Crystal, Space group, System, Method, CBM effective mass [m₀]
BeCd3Mg2Te6, P3m1, -, GLLB-SC, 0.15
LiNbO2, P6_3/mmc, -3.6% uniaxial strain along [11-20], TASK, 1.19
InS2Sc, P6_3/mmc, +0.5% biaxial strain in the (10-10) plane, r²SCAN, 0.42
Al2As3Ga, P3m1, +3.6% biaxial strain in the (0001) plane, MGGAC, 0.20